Calculated properties

| crystal | symmetry | system | theory | remark | result |
|---|---|---|---|---|---|
| carbon (C) | Fd-3m, No. 227 | point defect H_C, q = -1, spin moment 2 μB, H relaxed off-site, defect density 1e20 cm⁻³, without phonon-carrier scattering | HSE06 (partly with r²SCAN force constants) + T-matrix and Boltzmann transport | the same calculation in r2SCAN missed its lab check on dopants that give free carriers; leaves out scattering by the defect's spin or reorientation; from a small supercell, whose images affect the defect strongly | lattice thermal conductivity at 300 K (with only the defect's mass change) 1850 W/(m K); lattice thermal conductivity at 300 K (with only the defect's force-constant change) 800 W/(m K) |
| indium(III) phosphide (InP) | - | point defect Cu_In, defects of charge -2 at 1 × 10²⁰ cm⁻³, no scattering by free electrons or holes | r²SCAN + T-matrix and Boltzmann transport | this method missed its lab check on dopants that give free carriers; the defect's scattering is probably a little low; the change in the bonds probably reaches beyond the atoms calculated | lattice thermal conductivity at 300 K (free paths limited by boundaries to 20 nm) 4.22 W/(m K); lattice thermal conductivity at 300 K (free paths limited by boundaries to 100 nm) 10.3 W/(m K); lattice thermal conductivity at 300 K (free paths limited by boundaries to 1000 nm) 23.3 W/(m K) |
| 4H-carborundum | - | point defect Cu_C, 4H phase, k-type C position, uncharged, 3 unpaired e⁻, defect conc. 1E20/cm3, directional avg. | r²SCAN + T-matrix and Boltzmann transport | this method missed its lab check; leaves out scattering by the defect's spin or reorientation | lattice thermal conductivity at 300 K (free paths limited by boundaries to 20 nm) 24.2 W/(m K); lattice thermal conductivity at 300 K (free paths limited by boundaries to 100 nm) 50.3 W/(m K); lattice thermal conductivity at 300 K (free paths limited by boundaries to 1000 nm) 84.1 W/(m K) |
| aluminium nitride (AlN) | - | point defect Na_Al, direction-averaged, q = -2, n_def = 1e20 cm⁻³, carrier-phonon scattering not included | r²SCAN + T-matrix and Boltzmann transport | this method missed its lab check on dopants that give free carriers | lattice thermal conductivity at 300 K (with only the defect's mass change) 339 W/(m K) |
| alpha-aluminium oxide | - | point defect Feᵢ, q = +2, without phonon-carrier scattering, orientational average | PBEsol (partly with r²SCAN force constants) + T-matrix and Boltzmann transport | the same calculation in r2SCAN missed its lab check on dopants that give free carriers; the defect's scattering is probably a little low | lattice thermal conductivity at 300 K (1e17 defects/cm³) 36.5 W/(m K); lattice thermal conductivity at 300 K (1e18 defects/cm³) 36.3 W/(m K); lattice thermal conductivity at 300 K (1e19 defects/cm³) 35.3 W/(m K); lattice thermal conductivity at 300 K (1e20 defects/cm³) 28.8 W/(m K); lattice thermal conductivity at 300 K (1e21 defects/cm³) 15.4 W/(m K) |
| rutile SnO2 | P42/mnm | N on O's site, charge -1, no free-carrier scattering, 1e20 defects/cm³, averaged over directions | r²SCAN + T-matrix and Boltzmann transport | this method missed its lab check on dopants that give free carriers; the defect's scattering is probably a little low | lattice thermal conductivity at 300 K (with only the defect's force-constant change) 44.4 W/(m K) |
| aluminium arsenide (AlAs) | - | point defect C_Al, defect charge -1, carrier-phonon scattering not included | HSE06 (partly with r²SCAN force constants) + T-matrix and Boltzmann transport | the same calculation in r2SCAN missed its lab check on dopants that give free carriers; the defect's scattering is probably a little low; from a small supercell, whose images affect the defect strongly; the force constants are rough | lattice thermal conductivity at 300 K (1e17 defects/cm³) 99.9 W/(m K); lattice thermal conductivity at 300 K (1e18 defects/cm³) 97.8 W/(m K); lattice thermal conductivity at 300 K (1e19 defects/cm³) 82.4 W/(m K); lattice thermal conductivity at 300 K (1e20 defects/cm³) 41.0 W/(m K); lattice thermal conductivity at 300 K (1e21 defects/cm³) 13.1 W/(m K) |
| BN | F-43m | interstitial P, charge +1, no free-carrier scattering | HSE06 (partly with r²SCAN force constants) + T-matrix and Boltzmann transport | the same calculation in r2SCAN missed its lab check on dopants that give free carriers; the defect's scattering is probably a little low | lattice thermal conductivity at 300 K (1e17 defects/cm³) 900 W/(m K); lattice thermal conductivity at 300 K (1e18 defects/cm³) 862 W/(m K); lattice thermal conductivity at 300 K (1e19 defects/cm³) 642 W/(m K); lattice thermal conductivity at 300 K (1e20 defects/cm³) 262 W/(m K) |
| zinc-blende boron monophosphide | F-43m, No. 216 | point defect As_P, neutral, defect concentration 1 × 10²⁰ cm⁻³ | PBEsol (partly with r²SCAN force constants) + T-matrix and Boltzmann transport | the same calculation in r2SCAN missed its lab check | lattice thermal conductivity at 300 K (with only the defect's mass change) 208 W/(m K); lattice thermal conductivity at 300 K (with only the defect's force-constant change) 478 W/(m K) |
| rutile GeO2 | P42/mnm | N on O's site, neutral, 1 unpaired electron, averaged over directions | r²SCAN + T-matrix and Boltzmann transport | this method missed its lab check; leaves out scattering by the defect's spin or reorientation | lattice thermal conductivity at 300 K (1e17 defects/cm³) 53.5 W/(m K); lattice thermal conductivity at 300 K (1e18 defects/cm³) 53.5 W/(m K); lattice thermal conductivity at 300 K (1e19 defects/cm³) 53.4 W/(m K); lattice thermal conductivity at 300 K (1e20 defects/cm³) 52.1 W/(m K); lattice thermal conductivity at 300 K (1e21 defects/cm³) 44.0 W/(m K) |
| IGZO (ZnInGaO₄) | R3m, No. 160 | point defect Pt_In, ordered structure, charge state +1, phonon-carrier scattering neglected, defect concentration 1×10²⁰ cm⁻³, directionally averaged | PBEsol (partly with r²SCAN force constants) + T-matrix and Boltzmann transport | the same calculation in r2SCAN missed its lab check on dopants that give free carriers; the defect's scattering is probably a little low; the real, disordered material conducts heat much less well | lattice thermal conductivity at 300 K (free paths limited by boundaries to 20 nm) 5.09 W/(m K); lattice thermal conductivity at 300 K (free paths limited by boundaries to 100 nm) 8.87 W/(m K); lattice thermal conductivity at 300 K (free paths limited by boundaries to 1000 nm) 15.0 W/(m K) |
| β-Ga2O3 | C2/m | Cl on O's site, threefold (two octahedral Ga neighbors) O site, charge +1, no free-carrier scattering, 1e20 defects/cm³, axes b < c < a | HSE06 (partly with r²SCAN force constants) + T-matrix and Boltzmann transport | the same calculation in r2SCAN missed its lab check on dopants that give free carriers; the defect's scattering is probably a little low | lattice thermal conductivity at 300 K (along a) 11.4 W/(m K); lattice thermal conductivity at 300 K (along b) 17.5 W/(m K); lattice thermal conductivity at 300 K (perpendicular to a and b) 15.2 W/(m K) |
| gallium(III) nitride (GaN) | - | point defect Ti_Ga, direction-averaged, q = +1, n_def = 1e20 cm⁻³, carrier-phonon scattering not included | r²SCAN + T-matrix and Boltzmann transport | this method missed its lab check on dopants that give free carriers; the defect's scattering is probably a little low | lattice thermal conductivity at 300 K (with only the defect's force-constant change) 198 W/(m K) |
| β-trisilicon tetranitride | P6₃/m, No. 176 | point defect Sb_Si, defects of charge +1 at 1 × 10²⁰ cm⁻³, no scattering by free electrons or holes | HSE06 (partly with r²SCAN force constants) + T-matrix and Boltzmann transport | the same calculation in r2SCAN missed its lab check on dopants that give free carriers; the defect's scattering is probably a little low; may not be converged in the phonon mesh; this method makes the pure crystal's conductivity far too high | lattice thermal conductivity at 300 K (perpendicular to c) 56.8 W/(m K); lattice thermal conductivity at 300 K (along c) 103 W/(m K) |
| wurtzite BeO | P63mc | interstitial Li, charge +1, no free-carrier scattering, 1e20 defects/cm³, averaged over directions | r²SCAN + T-matrix and Boltzmann transport | this method missed its lab check on dopants that give free carriers; the defect's scattering is probably a little low | lattice thermal conductivity at 300 K (free paths limited by boundaries to 20 nm) 46.6 W/(m K); lattice thermal conductivity at 300 K (free paths limited by boundaries to 100 nm) 109 W/(m K); lattice thermal conductivity at 300 K (free paths limited by boundaries to 1000 nm) 187 W/(m K) |
| gallium(III) arsenide (GaAs) | - | V_As, defects of charge +1 at 1 × 10²⁰ cm⁻³, no scattering by free electrons or holes | HSE06 (partly with r²SCAN force constants) + T-matrix and Boltzmann transport | the same calculation in r2SCAN missed its lab check on dopants that give free carriers; the defect's scattering is probably a little low; a lower structure may have been missed; this charge state may not be the stable one | lattice thermal conductivity at 300 K (free paths limited by boundaries to 20 nm) 4.70 W/(m K); lattice thermal conductivity at 300 K (free paths limited by boundaries to 100 nm) 7.54 W/(m K); lattice thermal conductivity at 300 K (free paths limited by boundaries to 1000 nm) 11.2 W/(m K) |
| cubic boron monoarsenide | - | point defect Ni_B, charge state -1, 2 unpaired electrons, free-carrier scattering neglected, defect concentration 1 × 10²⁰ cm⁻³ | r²SCAN + T-matrix and Boltzmann transport | this method missed its lab check on dopants that give free carriers; leaves out scattering by the defect's spin or reorientation | lattice thermal conductivity at 300 K (free paths limited by boundaries to 20 nm) 17.2 W/(m K); lattice thermal conductivity at 300 K (free paths limited by boundaries to 100 nm) 40.4 W/(m K); lattice thermal conductivity at 300 K (free paths limited by boundaries to 1000 nm) 64.5 W/(m K) |
| wurtzite ZnO | P63mc | Ta on Zn's site, charge +3, no free-carrier scattering, 1e20 defects/cm³, averaged over directions | PBEsol (partly with r²SCAN force constants) + T-matrix and Boltzmann transport | the same calculation in r2SCAN missed its lab check on dopants that give free carriers; the defect's scattering is probably a little low | lattice thermal conductivity at 300 K (free paths limited by boundaries to 20 nm) 6.99 W/(m K); lattice thermal conductivity at 300 K (free paths limited by boundaries to 100 nm) 10.7 W/(m K); lattice thermal conductivity at 300 K (free paths limited by boundaries to 1000 nm) 14.8 W/(m K) |
| monoclinic zirconium oxide | P2₁/c, No. 14 | point defect Al_Zr, q = -1, without phonon-carrier scattering, orientational average | HSE06 (partly with r²SCAN force constants) + T-matrix and Boltzmann transport | the same calculation in r2SCAN missed its lab check on dopants that give free carriers; the defect's scattering is probably a little low; the host's anharmonic force constants fit less well than usual | lattice thermal conductivity at 300 K (1e17 defects/cm³) 11.1 W/(m K); lattice thermal conductivity at 300 K (1e18 defects/cm³) 11.1 W/(m K); lattice thermal conductivity at 300 K (1e19 defects/cm³) 10.9 W/(m K); lattice thermal conductivity at 300 K (1e20 defects/cm³) 9.70 W/(m K); lattice thermal conductivity at 300 K (1e21 defects/cm³) 5.96 W/(m K) |
| zinc-blende aluminium phosphide | - | point defect Na_Al, defects of charge -2 at 1 × 10²⁰ cm⁻³, no scattering by free electrons or holes | HSE06 (partly with r²SCAN force constants) + T-matrix and Boltzmann transport | the same calculation in r2SCAN missed its lab check on dopants that give free carriers; the defect's scattering is probably a little low | lattice thermal conductivity at 300 K (with only the defect's force-constant change) 44.9 W/(m K) |
| aluminium antimonide (AlSb) | - | V_Al, defect charge -3, carrier-phonon scattering not included | PBEsol (partly with r²SCAN force constants) + T-matrix and Boltzmann transport | the same calculation in r2SCAN missed its lab check on dopants that give free carriers; the defect's scattering is probably a little low; the change in the bonds probably reaches beyond the atoms calculated; from a small supercell, whose images affect the defect strongly; a lower structure may have been missed; this charge state may not be the stable one | lattice thermal conductivity at 300 K (1e17 defects/cm³) 40.6 W/(m K); lattice thermal conductivity at 300 K (1e18 defects/cm³) 39.2 W/(m K); lattice thermal conductivity at 300 K (1e19 defects/cm³) 31.0 W/(m K); lattice thermal conductivity at 300 K (1e20 defects/cm³) 14.7 W/(m K); lattice thermal conductivity at 300 K (1e21 defects/cm³) 5.15 W/(m K) |
| magnesia (MgO) | - | point defect B_Mg, uncharged, unpaired electrons: 1, B shifted off its ideal site | HSE06 (partly with r²SCAN force constants) + T-matrix and Boltzmann transport | the same calculation in r2SCAN missed its lab check; leaves out scattering by the defect's spin or reorientation | lattice thermal conductivity at 300 K (1e17 defects/cm³) 54.8 W/(m K); lattice thermal conductivity at 300 K (1e18 defects/cm³) 54.6 W/(m K); lattice thermal conductivity at 300 K (1e19 defects/cm³) 52.6 W/(m K); lattice thermal conductivity at 300 K (1e20 defects/cm³) 40.8 W/(m K); lattice thermal conductivity at 300 K (1e21 defects/cm³) 21.3 W/(m K) |